Calculated properties

RPBE//rev-vdW-DF2 predicts that the reaction Mo(acac)3(g) + 3/2 H2(g) → Mo(s) + 3 CH3CCC(CH3)O(g) + 3 H2O(g) (acac: acetylacetonate) (remark: this method missed its lab check, putting depositions too far uphill) has a reaction energy without zero-point or thermal corrections of 5.34 eV, a free energy of reaction, ΔG_r, at 200 °C and a partial pressure of 1 bar for each gas of 1.72 eV, a free energy of reaction, ΔG_r, at 300 °C and a partial pressure of 1 bar for each gas of 0.97 eV and a free energy of reaction, ΔG_r, at 400 °C and a partial pressure of 1 bar for each gas of 0.23 eV.
rev-vdW-DF2 predicts that the reaction WF6(g) + 3/2 SiH3CH3(g) → W(s) + 3/2 SiF4(g) + 9/4 H2(g) + 3/2 CH3(g) (remark: this method missed its lab check, putting depositions too far uphill) has a reaction energy without zero-point or thermal corrections of -1.64 eV, a free energy of reaction, ΔG_r, at 200 °C and a partial pressure of 1 bar for each gas of -3.44 eV, a free energy of reaction, ΔG_r, at 300 °C and a partial pressure of 1 bar for each gas of -3.77 eV and a free energy of reaction, ΔG_r, at 400 °C and a partial pressure of 1 bar for each gas of -4.10 eV.